CuGeIrS4 in Imma by DFT-r2SCAN → gap slope with pressure 9.2 meV/GPa, theoretical gap slope with log volume -0.99 eV, theoretical least direct gap slope with log volume -1.58 eV, hydrostatic bulk modulus 108 GPa
C12H14N2NiO4 in #15 by r2SCAN+rVV10 → gap slope with pressure -149 meV/GPa, theoretical gap slope with log volume 5.17 eV, theoretical least direct gap slope with log volume 5.12 eV, log moment slope with log volume -0.01, hydrostatic bulk modulus 34.8 GPa
Bi1 O6 Sb1 Zn2 in #146 by DFT-r2SCAN → gap slope with pressure -5.3 meV/GPa, theoretical gap slope with log volume 0.51 eV, hydrostatic bulk modulus 96.7 GPa
Br1 N3 Pb1 in #62 by DFT-r2SCAN → gap slope with pressure -141 meV/GPa, theoretical gap slope with log volume 3.74 eV, theoretical least direct gap slope with log volume 2.78 eV, hydrostatic bulk modulus 26.5 GPa
Na4 O7 P2 in #19 by DFT-r2SCAN → gap slope with pressure 76.2 meV/GPa, theoretical gap slope with log volume -3.78 eV, theoretical least direct gap slope with log volume -3.57 eV, hydrostatic bulk modulus 49.6 GPa
HgC2NH2I2 in #2 by r2SCAN+rVV10 → gap slope with pressure -264 meV/GPa, theoretical gap slope with log volume 2.70 eV, theoretical least direct gap slope with log volume 1.82 eV, hydrostatic bulk modulus 10.2 GPa
C6H11BrN2O in #2 by r2SCAN+rVV10 → gap slope with pressure -202 meV/GPa, theoretical gap slope with log volume 2.54 eV, theoretical least direct gap slope with log volume 1.62 eV, hydrostatic bulk modulus 12.6 GPa
Ba1 Bi1 F1 O2 in #11 by DFT-r2SCAN → gap slope with pressure -70.3 meV/GPa, theoretical gap slope with log volume 2.05 eV, theoretical least direct gap slope with log volume 1.16 eV, hydrostatic bulk modulus 29.2 GPa
AgCuInGaTe4 in I-4 by r2SCAN+rVV10 → gap slope with pressure 69.6 meV/GPa, theoretical gap slope with log volume -3.54 eV, theoretical least direct gap slope with log volume -3.54 eV, hydrostatic bulk modulus 50.8 GPa
Bi2 Ca1 O6 Pd1 in #146 by DFT-r2SCAN → gap slope with pressure 4.6 meV/GPa, theoretical gap slope with log volume -0.43 eV, theoretical least direct gap slope with log volume -1.63 eV, hydrostatic bulk modulus 93.3 GPa
double perovskite Ba2MgTeO6 by DFT-r2SCAN → gap slope with pressure 58.6 meV/GPa, theoretical gap slope with log volume -7.38 eV, theoretical least direct gap slope with log volume -7.38 eV, hydrostatic bulk modulus 126 GPa
dilithium naphthalenedicarboxylate in #14 by r2SCAN+rVV10 → gap slope with pressure -62.8 meV/GPa, theoretical gap slope with log volume 1.25 eV, theoretical least direct gap slope with log volume 0.73 eV, hydrostatic bulk modulus 20.0 GPa